DFT results

When NaRb2Te4U [P2/m] is calculated with r2SCAN+rVV10, the E_hull is 57 meV per atom.
We ran HSE06+SOC on CsLaTe3Zn [Cmcm] and found that its ni at 900 K is 2.9e+14 cm^-3.
When Os-189 Moessbauer spectrometry of AsOsTe [P21/c] is calculated with DFT-r2SCAN, the signed quadrupole coupling constant (QCC) of Os is 8.29 mm/s, the electric field gradient (EFG) Vzz at osmium nuclei is 11.6 ×10²¹ V/m² and the EFG asymmetry parameter η at the Os site is 0.69.
We ran r2SCAN+rVV10 with HSE06 band edges on a carbon(100) [Fd-3m]/nickel oxide (100) [Fm-3m] stack and found that its ΔEv (C relative to NiO) is 0.31 eV and its ΔEc (C relative to NiO) is 1.00 eV.
When Pt5IrSe12 [C2/m] is calculated with r2SCAN+rVV10, the electric field gradient (EFG) Vzz at iridium nuclei is 12.5 ×10²¹ V/m², the EFG asymmetry parameter η at the Ir site is 0.01, the Ir NQCC (absolute value) is 247 MHz and the highest NQR transition frequency for Ir is 123 MHz.
When Sr5Ni4Zn [C2/m] is calculated with DFT-r2SCAN, the atomic volume is 28.6 A^3/atom.
When Ir-193 Moessbauer spectrometry of AlIr2Mn [P4/mmm] is calculated with DFT-r2SCAN, the quadrupolar splitting for Ir is 0.47 mm/s, the electric field gradient (EFG) Vzz at iridium nuclei is 3.05 ×10²¹ V/m² and the EFG asymmetry parameter η at the Ir site is 0.04.
We ran DFT-r2SCAN on Ir4P4Sc3 [Immm] and found that its electric field gradient (EFG) Vzz at iridium nuclei is -8.71 ×10²¹ V/m², its EFG asymmetry parameter η at the Ir site is 0.35, its Ir NQCC (absolute value) is 172 MHz and its highest NQR transition frequency for Ir is 87.7 MHz.
We ran r2SCAN+rVV10 with HSE06 band edges on Mo on V's site in α-V2O5 [Pmmn] (in the growth that favours it most) (remark: further charges may be stable) and found that its energy of defect formation with the Fermi level at the gap centre is -0.62 eV.
We ran r2SCAN+rVV10 on the 197Au Mössbauer spectrum of MgAu2F12 [P-4m2] and found that its quadrupolar splitting for Au is -1.94 mm/s, its electric field gradient (EFG) Vzz at gold nuclei is -18.3 ×10²¹ V/m² and its EFG asymmetry parameter η at the Au site is 0.02.
When a vanadium dopant on a hafnium site in GeHf3O8 [I-42m] (site 4d at 0 0.5 0.25) is calculated with r2SCAN with HSE06 band edges, the E(−2/−3) - E_VBM is 5.87 eV and the E_CBM - E(−2/−3) is 0.51 eV.
We ran r2SCAN+SOC on CaCuS2ScSe [Cmcm] (remark: The undoped crystal's own electrons and holes change the coefficient by 10 μV/K or more up to 10¹⁸ per cm³ at 900 K, and the second set's often at heavier doping and lower temperature too. Those values hang on the gap, and on giving electrons and holes the same relaxation time. r2SCAN usually makes a gap too narrow. HSE06 gives these bands a gap of 1.64 eV) and found that its S_undoped(900 K) is 9 μV K⁻¹.